Computed values

Q: What does LDA give for the (100) face of HfO2 in Pca21 (d_slab = 7.9 Å) (remark: doubtful: it includes the strain energy of another functional's geometry)?
A: The specific surface energy is 1.9 J/m².

Task: estimate the r2SCAN+rVV10 result for the (001) face of rutile MoO2 (d_slab = 5.4 Å) (remark: doubtful: it includes the strain energy of another functional's geometry).
Answer: specific surface energy 1.5 J/m²

Q: What does PBEsol give for the (11-20) face of As2CdSn in R-3m (d_slab = 6.0 Å)?
A: The specific surface energy is 0.7 J/m².

Task: estimate the PBE result for the (110) surface of W2Mo in Cmme (5.1 Å film) (remark: doubtful: it includes the strain energy of another functional's geometry).
Answer: specific surface energy 3.2 J/m²

Task: estimate the PBEsol result for the (11-20) surface of HoScSb2 in R-3m (4.2 Å film).
Answer: specific surface energy 0.8 J/m²

Task: estimate the PBE result for the (010) face of CCsNO in Pnma (d_slab = 9.6 Å) (remark: doubtful: it includes the strain energy of another functional's geometry).
Answer: specific surface energy 0.0 J/m²

Q: What does PBE give for the (010) surface of GeSi2N4 in P21/m (7.4 Å film) (remark: doubtful: it includes the strain energy of another functional's geometry)?
A: The specific surface energy is 2.4 J/m².

Task: estimate the r²SCAN result for the (100) face of Al4CuPt in I422 (d_slab = 12.3 Å) (remark: doubtful: it includes the strain energy of another functional's geometry).
Answer: specific surface energy 1.4 J/m²